Computed values

compound  space group  functional  remark  formation enthalpy [eV per atom]
NbRhPtPd  P4mm  LDA  doubtful: it includes the strain energy of another functional's geometry  -0.3